adsorbed Cl atom on NiSi(111) with mixed Ni–Si termination, axes b < a < c, 1.3 Cl atoms/nm², most stable site by rev-vdW-DF2 => Δz of Cl from the topmost clean-surface atoms (positive outward) 2.05 Å, nearest-neighbor Cl–Si distance 2.09 Å, Bader effective charge of Cl -0.72 e
Si-terminated tetragonal MoSi$_2$(112) with one Mo atom 5.0 Å below the surface replaced by Cl, Cl displaced from the lattice site after relaxation by rev-vdW-DF2 => Δz of Cl from the topmost clean-surface atoms (positive outward) -4.66 Å, deviation of the chlorine atom from the regular lattice position 0.86 Å, nearest-neighbor Cl–Si distance 2.13 Å, Bader effective charge of Cl -0.99 e, largest atomic displacement in the host lattice 0.34 Å
Si-terminated ZrSi$_2$(021) with one Zr atom 4.3 Å below the surface replaced by Cl, axes c < a < b, Cl relaxes off the site by rev-vdW-DF2 => Δz of Cl from the topmost clean-surface atoms (positive outward) -4.68 Å, deviation of the chlorine atom from the regular lattice position 1.09 Å, nearest-neighbor Cl–Si distance 2.44 Å, Bader effective charge of Cl -0.79 e, largest atomic displacement in the host lattice 0.57 Å
Cl substituting for one Si atom at a depth of 3.2 Å in Si-terminated Mo$_3$Si(110) by rev-vdW-DF2 => Δz of Cl from the topmost clean-surface atoms (positive outward) -2.61 Å, deviation of the chlorine atom from the regular lattice position 0.63 Å, nearest-neighbor Cl–Mo distance 2.36 Å, Bader effective charge of Cl -0.76 e, largest atomic displacement in the host lattice 0.22 Å
Cl in place of one Ru atom 3.9 Å below the stepped Ru(10-15) surface by rev-vdW-DF2 => Δz of Cl from the topmost clean-surface atoms (positive outward) -4.38 Å, deviation of the chlorine atom from the regular lattice position 0.52 Å, nearest-neighbor Cl–Ru distance 2.32 Å, Bader effective charge of Cl -0.42 e, largest atomic displacement in the host lattice 0.09 Å
Cl in place of one Si atom 0.6 Å below the Co/Si-terminated CoSi(100) surface, Cl relaxes off the site by rev-vdW-DF2 => Δz of Cl from the topmost clean-surface atoms (positive outward) 1.16 Å, deviation of the chlorine atom from the regular lattice position 2.02 Å, nearest-neighbor Cl–Co distance 2.22 Å, Bader effective charge of Cl -0.52 e, largest atomic displacement in the host lattice 0.12 Å